Task: estimate the r2SCAN result for rhombohedral GaRhRuMn (#160) (P = 12 GPa).
Answer: total magnetic moment per atom 0.00 Bohr magnetons per atom